Simulation summary

Task: estimate the HSE06 on r²SCAN geometries result for an In atom (neighbours O at 2.11, 2.13, 2.14, 2.14 and 2.25 Å; nearest metal In at 3.18 Å; 2.17 Å from the defect) at an O vacancy (charge +1; the missing O was bonded to 4 In; nearest metals In at 1.9 Å, In at 2.2 Å, In at 2.2 Å, In at 2.7 Å and In at 4.0 Å) in amorphous In2O3 (remark: a learned potential made the glass; it may ionize in a larger cell; this form is never the stable one in HSE06).
Answer: net s spin on the atom (in its PAW sphere) 0.007 electrons, net p spin on the atom (in its PAW sphere) 0.005 electrons and net d spin on the atom (in its PAW sphere) 0.003 electrons

Q: What does DFT (r2SCAN) give for an O atom (neighbours Ga at 1.84 Å (which has 5 O), In at 2.08 Å (6 O), In at 2.25 Å (6 O); 2.83 Å from the defect) at interstitial H (charge 0; as H on metal; nearest metals In at 2.1 Å, Ga at 2.7 Å, In at 2.8 Å, In at 3.2 Å and Ga at 3.2 Å) in amorphous In-Ga-O with In:Ga = 2:1 (remark: a learned potential made the glass; the structure isn't a minimum in HSE06; this form is never the stable one in HSE06)?
A: The net s spin on the atom (in its PAW sphere) is 0.001 electrons and the net p spin on the atom (in its PAW sphere) is 0.036 electrons.